First-principles data

## Hf4Si3AsTe4 in Pmm2
DFT-r2SCAN results
phonon-limited resistivity at 300 K along the best direction in r2SCAN: 11.99 μΩ cm

## PdZnAs in F-43m
DFT-r2SCAN results
phonon-limited resistivity at 300 K along the best direction in r2SCAN: 44.06 μΩ cm
ratio of the highest to the lowest resistivity by direction in r2SCAN: 1.00
phonon-limited resistivity at 77 K by Ziman's formula in r2SCAN: 10.16 μΩ cm
rise of the phonon-limited resistivity with temperature at 300 K in r2SCAN: 0.340 % per K
Drude lifetime of the electrons at 300 K in r2SCAN: 2.7 fs
plasma energy in r2SCAN: 6.46 eV

## Cu5Zn4Al in R-3m
DFT-r2SCAN results
phonon-limited resistivity at 300 K along the best direction in r2SCAN: 4.22 μΩ cm
ratio of the highest to the lowest resistivity by direction in r2SCAN: 1.10
phonon-limited resistivity at 77 K by Ziman's formula in r2SCAN: 0.79 μΩ cm
rise of the phonon-limited resistivity with temperature at 300 K in r2SCAN: 0.355 % per K
Drude lifetime of the electrons at 300 K in r2SCAN: 13.4 fs
plasma energy in r2SCAN: 9.15 eV

## Ti2Zn2N in P-3m1
DFT-r2SCAN results
phonon-limited resistivity at 300 K along the best direction in r2SCAN: 21.41 μΩ cm
ratio of the highest to the lowest resistivity by direction in r2SCAN: 1.83
phonon-limited resistivity at 77 K by Ziman's formula: 3.72 μΩ cm
rise of the phonon-limited resistivity with temperature at 300 K in r2SCAN: 0.388 % per K
Drude lifetime of the electrons at 300 K in r2SCAN: 11.1 fs
plasma energy in r2SCAN: 4.18 eV